Computed values

Task: estimate the r2SCAN result for tetragonal europium orthovanadate (I4_1/amd).
Answer: volume 14 Å³/atom

Q: What does r2SCAN give for rhombohedral strontium palladium silicide (Sr2Pd3Si) (R-3m)?
A: The volume is 20 Å³/atom.

Task: estimate the r2SCAN result for triclinic sodium strontium tantalum oxide (Na3SrTaO5) (P-1).
Answer: volume 13 Å³/atom

Q: What does PBE give for cubic lithium rhodium germanide (Li2RhGe) (F-43m)?
A: The volume is 13 Å³/atom.

Task: estimate the r2SCAN result for orthorhombic lithium manganese oxide (Li4MnO3) (Imm2).
Answer: volume 10 Å³/atom

Q: What does r2SCAN give for KGd4O2N3 (P63/mmc)?
A: The volume is 16 Å³/atom.

Q: What does r²SCAN+rVV10 give for rhombohedral In2CrAsTe3 (R3m)?
A: The volume is 30 Å³/atom.

Q: What does r2SCAN give for monoclinic lanthanum hafnium oxide (La2HfO5) (C2/c)?
A: The volume is 15 Å³/atom.

Task: estimate the r2SCAN result for LuHfNbO6 (P312).
Answer: volume 13 Å³/atom

Task: estimate the r²SCAN+rVV10 result for CsCdSb (I41md).
Answer: volume 38 Å³/atom

Q: What does r2SCAN give for cubic calcium hexafluorosilicate (Fm-3m)?
A: The volume is 15 Å³/atom.

Q: What does r2SCAN give for monoclinic lithium vanadium hydride (LiVH2) (C2/m)?
A: The volume is 8 Å³/atom.

Q: What does r²SCAN+U+rVV10 give for orthorhombic manganese cobaltite (Imma)?
A: The volume is 10 Å³/atom.

Task: estimate the PBE result for cubic Sc-Zr compound Sc3Zr (Pm-3m).
Answer: volume 24 Å³/atom

Q: What does r2SCAN give for trigonal lead niobium sulfide (Pb6Nb2S11) (P-3)?
A: The volume is 31 Å³/atom.

Task: estimate the r2SCAN result for hexagonal Mn-Ni-In compound MnNiIn (P6_3/mmc).
Answer: volume 15 Å³/atom

Q: What does r²SCAN+U give for CuNiO2 (C2/m)?
A: The volume is 10 Å³/atom.

Q: What does r2SCAN give for monoclinic sodium cadmium iridium oxide (Na2CdIrO4) (C2/m)?
A: The volume is 12 Å³/atom.

Task: estimate the PBE result for tetragonal barium palladium zinc arsenide (BaPdZnAs2) (I4/mmm).
Answer: volume 23 Å³/atom

Task: estimate the r2SCAN result for hexagonal europium niobium sulfide (EuNb3S6) (P6_322).
Answer: volume 22 Å³/atom

Task: estimate the r²SCAN+rVV10 result for rhombohedral NiSnAs2O6 (R3).
Answer: volume 14 Å³/atom

Task: estimate the r2SCAN result for cubic scandium iridium carbide (ScIr3C) (Pm-3m).
Answer: volume 14 Å³/atom

Q: What does r²SCAN+rVV10 give for monoclinic niobium molybdenum chloride (NbMoCl8) (C2)?
A: The volume is 24 Å³/atom.

Q: What does r2SCAN give for hexagonal NbSi2N4 (P6_3/mmc)?
A: The volume is 11 Å³/atom.